Calculated properties

RPBE-D3//r2SCAN+rVV10 gives SiMe3Cl adsorbed on AlN(0001), with OH on three in four of the top Al atoms and H2O on the rest (coverage 1.00 per nm², intact) (remark: not checked against measurements; the slab has an unscreened polarization field; the surface is metastable, as it has a lower form) an adsorption energy, defined as E(adsorbate/surface) − E(surface) − E(free adsorbate) of -0.43 eV.
binary-encounter-Bethe (BEB) theory on G0W0 levels//ωB97X-D3(BJ) gives gaseous SiMe2(OEt)2 (name: diethoxydimethylsilane) (remark: not checked against measurements) an ionization rate constant K$_{iz}$ for Maxwellian electrons at T$_{e}$ = 2 eV of 3.7e-16 m³/s, an ionization rate constant K$_{iz}$ for Maxwellian electrons at T$_{e}$ = 3 eV of 3.6e-15 m³/s, an ionization rate constant K$_{iz}$ for Maxwellian electrons at T$_{e}$ = 5 eV of 2.7e-14 m³/s and an ionization rate constant K$_{iz}$ for Maxwellian electrons at T$_{e}$ = 10 eV of 1.6e-13 m³/s.
r2SCAN+rVV10//rev-vdW-DF2 predicts that the reaction H2O* + O* → 2 OH* on Ni-terminated δ-Ni2Si(100) (axes b < a < c) precovered with 15.3 Si per nm² (supercell area of 1.05 nm²) (remark: the same calculation in rev-vdW-DF2 missed its lab check on clean surfaces' barriers; the top lies below the separated reactants or products) has a transition-state energy relative to the separately adsorbed products of 0.02 eV and a ΔE$_{a}$,app (covered − clean), with gas-phase reference states of -1.58 eV.
r2SCAN+rVV10 predicts that a Si atom (in Cl5Si2; bonded to 2 Cl and Si, and to Al of the surface) of reacted Si2Cl6 (split into Cl5Si2 (on Al) and Cl (on Al)) on pristine Al(111) (surface coverage 0.91 nm⁻²) (remark: other products may be lower) has a shortest Si–Cl bond length of 2.08 Å, a d$_{max}$(Si–Cl) of 2.19 Å, a bonded Si–Si distance of 2.38 Å, a silicon–aluminum bond distance to the surface of 2.50 Å and a z coordinate relative to the highest non-hydrogen atom of the slab without adsorbate of 2.6 Å.
G0W0@ωB97X-D3(BJ)//ωB97X-D3(BJ) predicts that gaseous CoCl(CO)3 (name: tricarbonylchlorocobalt) (remark: not checked against measurements; a ground state's spin is unsure) has an IE of occupied level 1, numbered from the top with degenerate levels merged of 8.8 eV, an IE of occupied level 2, numbered from the top with degenerate levels merged of 9.6 eV, an IE of occupied level 3, numbered from the top with degenerate levels merged of 9.9 eV, an IE of occupied level 4, numbered from the top with degenerate levels merged of 10.0 eV, an IE of occupied level 5, numbered from the top with degenerate levels merged of 10.6 eV and an IE of occupied level 6, numbered from the top with degenerate levels merged of 11.4 eV.
transition-state theory on HSE06-D3(BJ)//r2SCAN+rVV10 predicts that the reaction Sb(CH3)3(g) → Sb(CH3)2* + CH3* (dissociative adsorption; Sb(CH3)2 goes to the Sb atom and CH3 to the Ga atom) at two bonded surface atoms (bare Ga and bare Sb) on unpassivated clean GaSb(110) surface (1.58 nm² supercell) (remark: r2SCAN+rVV10 missed its lab check on barriers; a higher saddle may lie on the way) has a log10 of the reaction rate per free site in s⁻¹ from the gas at 1 Torr and 400 °C of -4.3, a log10 of the reaction rate per free site in s⁻¹ from the gas at 1 Torr and 550 °C of -3.3, a log10 of the reaction rate per free site in s⁻¹ from the gas at 1 Torr and 700 °C of -2.5, a log10 of the rate constant in s⁻¹ from the adsorbed state at 400 °C of -1.7, a log10 of the rate constant in s⁻¹ from the adsorbed state at 550 °C of 1.1 and a log10 of the rate constant in s⁻¹ from the adsorbed state at 700 °C of 3.0.
rev-vdW-DF2//r2SCAN+rVV10 predicts that O$_{3}$ on β-Si$_{3}$N$_{4}$(0001) (6.0 Cl/nm², 6.0 NH/nm²) (coverage 0.67 per nm², reacted: O3Cl (with Cl from the surface, on Si)) (remark: not checked against measurements; other products may be lower) has a ΔE$_{ads}$, reactive, from the gas phase (exothermic < 0) of -0.46 eV.
DFT (r2SCAN) gives an O atom (bonded to 2 In, 1 Ga and 1 Zn; 3.20 Å from the defect) at an O vacancy holding one H (charge -1; as H on metal; the missing O was bonded to 3 In and 1 Zn; nearest metals In at 1.8 Å, In at 2.2 Å, Zn at 2.2 Å, In at 2.3 Å and Zn at 3.7 Å) in amorphous In-Ga-Zn-O (In:Ga:Zn = 2:1:2) (remark: not checked against measurements; a learned potential made the glass; it may ionize in a larger cell; metals trap two of the electrons, and in HSE06 such forms are almost never as stable as charge +1; without the cell's charged background, about 0.2 eV higher per unit of positive charge; with the core hole its sign may differ) an initial-state oxygen 1s core-electron binding energy minus its mean value in the film without defects of -0.27 eV and an O 1s BE shift (initial state only, same atom, defective minus pristine) of 0.20 eV.
r2SCAN+rVV10 gives (0001)-oriented wurtzite Ga$_{0.67}$Sc$_{0.33}$N between shorted (111)-oriented silver electrodes (fcc silver constrained to the film's in-plane cell, ordered alloy 8 cationic layers thick with minority cations along zigzag chains, one domain, sharp interfaces, polarization directed away from the electrode next to the first layer) (remark: not checked against measurements) a mean net Bader charge on the cations of cation layer 1 of 1.67 e, a mean net Bader charge on the cations of cation layer 2 of 1.70 e, a mean net Bader charge on the cations of cation layer 3 of 1.70 e, a mean net Bader charge on the cations of cation layer 4 of 1.70 e, a mean net Bader charge on the cations of cation layer 5 of 1.70 e and a mean net Bader charge on the cations of cation layer 6 of 1.70 e.
PBE0-D3(BJ)/SMD//B3LYP-D4 gives Si-O bond breaking by F⁻ in the water-solvated Si(CH$_{3}$)(OH)$_{2}$-OSiH$_{3}$ cluster model of a low-dielectric-constant organosilicate (+1 explicit H2O, [etchant] = 1 M, associative route) (remark: this method missed its lab check; with so few waters the separated reactants lie too high, so the etchant seems too reactive) a reactant-complex free energy at 25 °C, referenced to the free reactants of -19.3 kJ/mol, a relative Gibbs energy of TS1 (Si-F formation, 25 °C, separated reactants taken as zero) of 18.1 kJ/mol, a G$_{rel}$ of the intermediate (adduct, 25 °C, separated reactants as reference) of 9.8 kJ/mol, a Gibbs energy of the Si–O cleavage transition state (TS2) at 25 °C measured from the reactants at infinite separation of 26.9 kJ/mol and a product-complex free energy at 25 °C, referenced to the free reactants of -6.8 kJ/mol.
r2SCAN+rVV10 predicts that a 5-atom Pd cluster adsorbed on Si(111) whose top Si atoms each carry one CH$_{3}$ (unreacted with the surface) (remark: this method missed its lab check; an atom lies within the surface; may include a change of the surface itself; the lowest form lies wholly beneath the top layer; the two forms lie at unlike depths, so it's no preference of shape; rests on an intact structure that is metastable against reacting with the surface; the flat form isn't level) has a relative energy of the upright or heaped isomer with respect to the flat-lying isomer of 6.50 eV.
hybrid DFT (HSE06) gives a defect pair of a Nb atom occupying a Zr lattice site and an Y atom occupying a Zr lattice site (Nb$_{Zr}$–Y$_{Zr}$) in baddeleyite (ZrO$_{2}$) (lowest-energy configuration for each charge state) (remark: the supercell may bias an open shell's anisotropy; not checked against measurements) a rate of change of the formation energy with equibiaxial tensile strain in (001), charge -1, Fermi level at the top of the valence band of -112 meV/% and a formation energy strain slope, uniaxial tension ∥ [100], q = -1, E$_{F}$ − E$_{VBM}$ = 0 of -61 meV/%.
LAK on r2SCAN geometries predicts that a Zn atom (bonded to 5 O; to 4 O without the defect; 3.94 Å from the defect) at an O vacancy (charge +2; the missing O was bonded to 2 Ga and 2 Zn; nearest metals Zn at 2.1 Å, Ga at 2.5 Å, Ga at 2.6 Å, Ga at 2.6 Å and Zn at 2.7 Å) in amorphous Ga-Zn-O with Ga:Zn = 1:2 (remark: such values missed their lab check; a learned potential made the glass) has a ⁶⁷Zn quadrupole coupling C_Q (eQV_zz/h) of 27.2 MHz.
DFT (r2SCAN) predicts that a hydroxyl's O at an O vacancy holding two H (charge +2) in amorphous In-Ga oxide (In:Ga = 3:1) (remark: such values missed their lab check; a learned potential made the glass; some sites include a lasting rearrangement of the glass) has a mean magnitude of the ¹⁷O quadrupolar coupling constant C_Q over 8 sites of 5.09 MHz, a smallest magnitude of C_Q = e²qQ/h for ¹⁷O among 8 sites of 3.59 MHz, an unsigned ¹⁷O QCC (C_Q), max. over 8 sites of 6.28 MHz, a 1σ width of the distribution of oxygen-17 quadrupolar coupling (C_Q) magnitudes over 8 sites of 0.92 MHz, an unsigned ¹⁷O QCC (C_Q), avg. of the 4 O(2 In, 1 Ga) sites of 5.25 MHz and a mean absolute value of C_Q(O-17) over the 3 sites bonded to 3 In of 4.79 MHz.
HSE06 on r2SCAN geometries predicts that an O atom (bonded to 4 Zn; 3.21 Å from the defect) at interstitial H (charge +1; as a hydroxyl; nearest metals Zn at 2.2 Å, Zn at 2.3 Å, Zn at 2.4 Å, Zn at 2.5 Å and Zn at 2.6 Å) in amorphous In-Zn-O with In:Zn = 1:5 (remark: such values missed their lab check; a learned potential made the glass) has a C_Q (e²qQ/h) of ¹⁷O of 4.04 MHz.
r2SCAN+rVV10//rev-vdW-DF2 gives CH$_{2}$C(C)O(ads) → CH$_{2}$CC(ads) + O(ads) on Al/Cu-terminated η2-CuAl(001) in the b < c < a axis setting (remark: not checked against measurements) an energy change of the surface reaction, each species adsorbed on its own of 0.14 eV.